Computed values

* ferroelectric orthorhombic hafnium oxide, defect pair of a native O interstitial and a native O interstitial, charge +1, spin 1/2, about C1 symmetry, nucleus: O with 1 O at 1.32 Å and 2 Hf at 2.15 to 2.18 Å, part of the defect and with the most spin: DD-PBE0 on HSE06 geometries (remark: this charge is never the stable one; the electron may be partly the host's own) Fermi contact hyperfine coupling a_iso of ¹⁷O -43.4 MHz, axial component of the ¹⁷O hyperfine tensor, (A∥ − A_iso)/2 -92.5 MHz, site spin magnetisation (Voronoi-cell integration) 0.508 electrons